First-principles data

m-ZrO2, oxygen-site selenium (SeO), charge -1, spin 1/2, on the O site with 3 Zr at a mean 2.09 Å, about C1 symmetry, nucleus: Zr with 6 O at 2.14 to 2.27 Å and 1 Se at 2.49 Å, with the most spin by hybrid DFT (HSE06) (remark: not checked against measurements) → quadrupole coupling eQVzz/h of ⁹¹Zr -27.8 MHz, field-gradient asymmetry η 0.74
HfZrO4 (space group Pc), W on Hf's site next to a vacancy of O, polar orthorhombic phase, Hf and Zr in alternate (001) planes, charge +3, spin 1/2, on the O site with 2 Hf and 2 Zr at a mean 2.19 Å, about C1 symmetry, nucleus: Zr with 7 O at 2.03 to 2.32 Å, 3.4 Å from the atom with the most spin by hybrid DFT (HSE06) (remark: not checked against measurements; the sign means little, as η is near 1) → quadrupole coupling eQVzz/h of ⁹¹Zr 28.1 MHz, field-gradient asymmetry η 0.99